First-principles data

1. GeSi3 in No. 156, neutral Ge-site vacancy (V_Ge) (site 2 of 2), 32-atom cell: DFT (PBEsol) mean outward displacement of first-shell atoms from the defect site -0.196 angstrom, maximum change in position of a host atom 0.275 angstrom
2. AtCuO2Sr2 in No. 166, neutral At-site vacancy (V_At), 42-atom cell: r2SCAN meta-GGA mean outward displacement of first-shell atoms from the defect site -0.022 angstrom, maximum change in position of a host atom 0.051 angstrom
3. HgS2SeZn2 in No. 156, neutral Zn on the Hg site (Zn_Hg) (next to 1 S and 3 Se), 36-atom cell: r2SCAN meta-GGA mean outward displacement of first-shell atoms from the defect site -0.180 angstrom, maximum change in position of a host atom 0.305 angstrom
4. Cu2HfTi3 in No. 99, neutral Hf on the Cu site (Hf_Cu) (13-fold site), 24-atom cell: r2SCAN meta-GGA mean outward displacement of first-shell atoms from the defect site 0.048 angstrom, maximum change in position of a host atom 0.174 angstrom